Simulation summary

PBE0-D3(BJ) on r2SCAN+rVV10 geometries gives the reaction Si-Si + NH3 → Si-NH2 + H-Si of one molecule with one Si-Si bond in Si-rich a-SiN:H with 13 at.% H (Si52N56H16 model) (at one 2.37 Å bond picked as typical, with the attacked Si bonded to 2 N and 2 Si, and the leaving Si to 1 H, 2 N and 1 Si at angles of 100°, 114° and 119° to the bond) (remark: not checked against measurements; the glass is a bond-switching model) an energy of the molecule beside the bond before it reacts (relative to the free gas and the empty glass) of -0.63 eV.
r2SCAN+rVV10 gives the reaction P-O + CH3OH → P-OCH3 + H-O of one molecule with one P-O bond in borophosphosilicate glass with three B and two P to 14 Si (modelled as Si28B6P4O75) (at one 1.57 Å bond picked as typical, with the attacked P bonded to 4 O, and the leaving O to 1 P and 1 Si at an angle of 163° to the bond) (remark: not checked against measurements; the glass is a bond-switching model) an energy of the molecule beside the bond before it reacts (relative to the free gas and the empty glass) of -0.67 eV.
r2SCAN on r2SCAN+rVV10 geometries gives the reaction Si-O + HCl → Si-Cl + H-O of one molecule with one Si-O bond in amorphous SiOCN containing 11 atomic percent hydrogen (modeled as Si40O40N18C10H14) (at one 1.62 Å bond picked as typical, with the attacked Si bonded to 3 O and 1 N, and the leaving O to 2 Si at an angle of 120° to the bond) (remark: not checked against measurements; the glass is a bond-switching model) an energy of the molecule beside the bond before it reacts (relative to the free gas and the empty glass) of 0.06 eV.
PBE0-D3(BJ) on r2SCAN+rVV10 geometries gives the reaction Hf-O + H2S → Hf-SH + H-O of one molecule with one Hf-O bond in amorphous HfSiO4 (at one 2.07 Å bond picked as typical, with the attacked Hf bonded to 6 O, and the leaving O to 1 Si and 2 Hf at angles of 100° and 141° to the bond) (remark: not checked against measurements; a learned potential made the glass; the search is unsure in glasses with a metal) an energy of the molecule beside the bond before it reacts (relative to the free gas and the empty glass) of 1.09 eV.
rev-vdW-DF2 on r2SCAN+rVV10 geometries predicts that the reaction Si-O + CH3OH → Si-OCH3 + H-O of one molecule with one Si-O bond in phosphosilicate glass with one P to eight Si (modelled as Si32P4O74) (at one 1.62 Å bond picked as typical, with the attacked Si bonded to 4 O, and the leaving O to 2 Si at an angle of 131° to the bond) (remark: not checked against measurements; the glass is a bond-switching model) has an energy of the molecule beside the bond before it reacts (relative to the free gas and the empty glass) of -0.15 eV.
r2SCAN on r2SCAN+rVV10 geometries predicts that the reaction Se-Se + H2O → Se-OH + H-Se of one molecule with one Se-Se bond in amorphous phase of As2Se3 (at one 2.36 Å bond picked for a low transition state, with the attacked Se bonded to 1 Se and 1 As, and the leaving Se to 1 Se and 1 As at an angle of 99° to the bond) (remark: not checked against measurements; a learned potential made the glass) has an energy of the molecule beside the bond before it reacts (relative to the free gas and the empty glass) of -0.01 eV.
r2SCAN on r2SCAN+rVV10 geometries gives the reaction Sn-O + CH3OH → Sn-OCH3 + H-O of one molecule with one Sn-O bond in amorphous SnO2 (at one 1.92 Å bond picked for a low transition state, with the attacked Sn bonded to 6 O, and the leaving O to 2 Sn at an angle of 140° to the bond) (remark: not checked against measurements; a learned potential made the glass; other bonds change too; the search is unsure in glasses with a metal) an energy of the molecule beside the bond before it reacts (relative to the free gas and the empty glass) of 1.00 eV.
PBE0-D3(BJ) on r2SCAN+rVV10 geometries gives the reaction Zr-O + NH3 → Zr-NH2 + H-O of one molecule with one Zr-O bond in amorphous phase of Zr2Al2O7 (at one 2.02 Å bond picked as typical, with the attacked Zr bonded to 7 O, and the leaving O to 1 Al and 2 Zr at angles of 106° and 121° to the bond) (remark: not checked against measurements; a learned potential made the glass; other bonds change too; the search is unsure in glasses with a metal; includes a lasting rearrangement of the glass) an energy of the molecule beside the bond before it reacts (relative to the free gas and the empty glass) of 2.57 eV.
rev-vdW-DF2 on r2SCAN+rVV10 geometries gives the reaction Si-C + HCl → Si-Cl + H-C of one molecule with one Si-C bond in hydrogenated amorphous silicon carbonitride (SiCN:H) with 21% H (modelled as Si46N32C26H28) (at one 1.94 Å bond picked for a low transition state, with the attacked Si bonded to 2 N and 2 C, and the leaving C to 4 Si at angles of 85°, 91° and 134° to the bond) (remark: not checked against measurements; the glass is a bond-switching model; this glass's gap and easiest reactions may be those of defects) an energy of the molecule beside the bond before it reacts (relative to the free gas and the empty glass) of -0.59 eV.
r2SCAN+rVV10 predicts that the reaction Ge-O + HBr → Ge-Br + H-O of one molecule with one Ge-O bond in amorphous GeO2 (at one 1.74 Å bond picked for a low transition state, with the attacked Ge bonded to 4 O, and the leaving O to 2 Ge at an angle of 131° to the bond) (remark: not checked against measurements; a learned potential made the glass) has an energy of the molecule beside the bond before it reacts (relative to the free gas and the empty glass) of -0.26 eV.
r2SCAN+rVV10 gives the reaction S-S + CH3OH → S-OCH3 + H-S of one molecule with one S-S bond in amorphous phase of GeS2 (at one 2.06 Å bond picked for a low product, with the attacked S bonded to 1 S and 1 Ge, and the leaving S to 1 S and 1 Ge at an angle of 95° to the bond) (remark: not checked against measurements; a learned potential made the glass) an energy of the molecule beside the bond before it reacts (relative to the free gas and the empty glass) of -0.44 eV.